Calculated properties

Cu1 Zr3 [P4/mmm, #123] was studied in DFT-r2SCAN, where its Zr 4d projected DOS at the Fermi level (states/eV per Zr atom) equals 0.72 and its Cu 3d projected DOS at the Fermi level (states/eV per Cu atom) equals 0.089.
Ag2 Br4 Na1 Rb1 [I222, #23] was studied in DFT-HSE06, where its calculated band-gap energy equals 2.55 eV.
Within DFT-r2SCAN, Fe3 La1 Si2 [P6_3/mmc, #194] is found to have a magnetic moment per atom of 1.03 μ_B/atom.
Within DFT-r2SCAN, Ag2 In1 [C2/c, #15] is found to have a single-crystal elastic constant C44 of 29.6 GPa, a single-crystal elastic constant C55 of 25.1 GPa, a single-crystal elastic constant C66 of 21.9 GPa, a single-crystal elastic constant C15 of -0.1 GPa, a single-crystal elastic constant C25 of -2.6 GPa and a single-crystal elastic constant C35 of 2.1 GPa.
As2 Mn1 O2 Sr2 Zn2 [I4/mmm, #139] was studied in DFT-r2SCAN, where its average Bader volume per Sr atom equals 17.2 Å3, its average Bader volume per Mn atom equals 10.9 Å3, its average Bader volume per Zn atom equals 14.6 Å3, its average Bader volume per As atom equals 28.4 Å3 and its average Bader volume per O atom equals 13.8 Å3.
Cu1 Pr1 Se3 Sr1 [Pnma, #62] was studied in r2SCAN+rVV10, where its average partial charge on strontium by Bader partitioning equals 1.53 e, its average partial charge on praseodymium by Bader partitioning equals 1.86 e, its average partial charge on copper by Bader partitioning equals 0.28 e and its average partial charge on selenium by Bader partitioning equals -1.22 e.
Au2 Ge2 Sr1 [I4/mmm, #139] was studied in DFT-r2SCAN, where its average Bader volume per Sr atom equals 18.8 Å3, its average Bader volume per Au atom equals 24.3 Å3 and its average Bader volume per Ge atom equals 19.9 Å3.
Within r2SCAN+U, Fe2 Ni1 O12 P3 [R-3c, #167] is found to have an EFG V_zz (Ni) of 0.12 ×10²¹ V/m², an EFG asymmetry parameter η at the Ni site of 0.00, an unsigned quadrupole coupling constant (QCC) of Ni of 0.488 MHz, a position of the highest-frequency peak in the nickel NQR spectrum of 0.244 MHz, an EFG V_zz (Fe) of 1.30 ×10²¹ V/m² and an EFG asymmetry parameter η at the Fe site of 0.00.